Computed values

Q: What does transition-state theory on rev-vdW-DF2//r2SCAN+rVV10 give for the reaction O-[C4H12NSi]* + HfCl4 → O-HfCl3* + [C4H12NSi]Cl at a full inhibitor layer of bis(dimethylamino)dimethylsilane (bound by SiMe2(NMe2)2 + H* → SiC4H12N* + C2H7N; 2.1 per nm²) on amorphous SiO2 with 4.1 OH per nm² (1.45 nm² cell, gas at 10 Pa) (remark: not checked against measurements; from a constrained structure, not a true saddle; one patch of a glass that a learned potential made; the slab has a lower form; with estimated vibrations)?
A: The common logarithm of the forward reaction rate coefficient (per second, from the adsorbed state) at 250 °C is 1.0.

Task: estimate the transition-state theory on optB88-vdW//r2SCAN+rVV10 result for the reaction N-H* + Mo(NMe2)4 → N-Mo(NMe2)3* + HNMe2 (Mo(NMe2)4 = tetrakis(dimethylamido)molybdenum) at a full inhibitor layer of acetylacetone (enol) (bound by Hacac + NH2* → C5H7O2* + NH3; 3.4 per nm²) on amorphous Si₃N₄ surface with 4.3 NH₂ nm⁻² and 4.3 NH nm⁻² (surface cell area 1.16 nm², p = 10 Pa) (remark: not checked against measurements; from a constrained structure, not a true saddle; its edge-sharing tetrahedra may be unusually reactive; its electronic state is in doubt; one patch of a glass that a learned potential made; the slab has a lower form; with estimated vibrations).
Answer: common logarithm of the forward reaction rate coefficient (per second, from the adsorbed state) at 250 °C -58.2

Q: What does transition-state theory on optB88-vdW//r2SCAN+rVV10 give for the reaction RuCp2 → C10H9Ru* + H* (by C-H scission, on the surface's metal atoms; RuCp2 = bis(cyclopentadienyl)ruthenium) at a full inhibitor layer of butylphosphonic acid (bound by BuPO3H2 → PC4H10O3* + ½ H2; 5.6 per nm²), less one molecule per cell, on clean (100)-oriented TiN surface (surface cell area 1.78 nm², p = 10 Pa) (remark: not checked against measurements; from a constrained structure, not a true saddle; with estimated vibrations)?
A: The common logarithm of the forward reaction rate coefficient (per second, from the adsorbed state) at 250 °C is -38.2.

Task: estimate the transition-state theory on rev-vdW-DF2//r2SCAN+rVV10 result for the reaction O-[C2H5]* + MoO2Cl2 → O-MoOCl2(O[C2H5])* at a full inhibitor layer of iodoethane (bound by EtI + H* → C2H5* + HI; 4.5 per nm²), less one molecule per cell, on a-Al₂O₃ (7.2 OH/nm²) (surface cell area 1.11 nm², p = 10 Pa) (remark: not checked against measurements; one patch of a glass that a learned potential made; the slab has a lower form; with estimated vibrations).
Answer: common logarithm of the forward reaction rate coefficient (per second, from the adsorbed state) at 400 °C -5.3